First-principles data

[HSE06 + SOC] Hf2Ni2GaSb [I-42d], CB electrons: thermopower at 900 K for a doping level of 1e+18 cm⁻³ = -158 μV/K, thermopower at 900 K for a doping level of 1e+19 cm⁻³ = -304 μV/K, thermopower at 900 K for a doping level of 1e+20 cm⁻³ = -268 μV/K, thermopower at 900 K for a doping level of 1e+21 cm⁻³ = -106 μV/K
[r2SCAN+rVV10] In2TeS2 [I4_1md], at 600 K: median free path of the heat carriers = 20 nm, median velocity of the phonons responsible for heat conduction = 1.4 km s⁻¹, thermal-conductivity-weighted median phonon lifetime = 14 ps